Calculated properties

orthorhombic ZrSi₃CGe₃ (space group Pmm2) | GGA-PBEsol | lowest optical phonon at the zone centre (negative if imaginary) -68.77 cm⁻¹
orthorhombic PbGa₂S₂Se₂ (space group Cccm) | SevenNet-l3i5 (machine-learned potential) | volume 25.9 Å³/atom
YScO4 (space group Cm), +1% biaxial strain in the (010) plane | GGA-PBEsol | energy relative to the unstrained cell 1.564 meV/atom | mean in-plane stress, positive in tension 2.198 GPa
orthorhombic ordered Zr₀.₅Ti₀.₅VN₂ (space group Pmmm) | HSEsol | theoretical band gap 0.00 eV
monoclinic K₂HgBr₂Cl₂ (space group C2/m) | r2SCAN+D3(BJ)-ATM (remark: doubtful) | hole mass (harmonic mean over directions) 1.448 m_e
monoclinic Y₃LuGa₂B₂ (space group Cm) | GGA-PBEsol | transverse speed of sound in a polycrystal 2.993 km/s | elastic Debye temperature 368.6 K
orthorhombic Ni₅AuPd₂ (space group Cmmm) | r2SCAN meta-GGA | mean distance from Au to its 12 nearest neighbours 2.652 Å
rhombohedral LaBiScAlO₆ (space group R3) | r2SCAN meta-GGA | formation energy -3.05 eV/atom
φ-AgIn₂ | HSE06 hybrid DFT | density of states within about 0.2 eV of the Fermi level 0.326 states/eV per atom
orthorhombic ordered Ba₀.₅Sr₀.₅PtO₃ (space group Amm2), in the unit cell of BaCaPt₂O₆ | HSE06 hybrid DFT | theoretical band gap 2.54 eV
Mg2Pb3 (space group R-3m) | GGA-PBEsol | volume 26.7 Å³/atom
Y2AgAl7 (space group P-4m2) | r2SCAN+SOC | density of states within about 0.2 eV of the Fermi level 0.334 states/eV per atom
Ba2SrAs2O8 (space group R-3m) | PET-MAD-S 1.6+D3(BJ) (machine-learned potential) | shear modulus (Hill average) 39.93 GPa | Young's modulus (Hill average) 103.5 GPa | elastic constant C11 127.9 GPa | elastic constant C12 56.12 GPa | elastic constant C13 55.60 GPa | elastic constant C33 180.1 GPa
1T-VS2 (space group P-3m1), -1.2% uniaxial strain along [11-20] | HSE06+D3(BJ) | net magnetic moment 0.33 μB/atom
tetragonal Ir₅Co₃ (space group P4/mmm) | r2SCAN+rVV10 | volume 12.9 Å³/atom
Cu3TaS2Te2 (space group Cmm2), -1.5% uniaxial strain along [010] | HISS+SOC | theoretical band gap 2.06 eV